First-principles data

At the rev-vdW-DF2//r2SCAN+rVV10 level, the reaction O-AlMe2* + MeOH → O-AlMe(OMe)* + CH4 (co-reactant's ligand exchange; following O-H* + AlMe3 → O-AlMe2* + CH4; the grafted Al is bonded to one O and one OH of the surface) on (101) face of α-cristobalite (SiO2) bearing 4.9 single silanols (≡Si–OH) per square nanometre (1.63 nm² supercell) (remark: r2SCAN+rVV10 missed its lab check on barriers) shows an activation barrier (from the adsorbed state) of 0.81 eV, a transition-state energy (relative to the separated reactants) of -0.17 eV and a reverse barrier (from the adsorbed products) of 1.12 eV.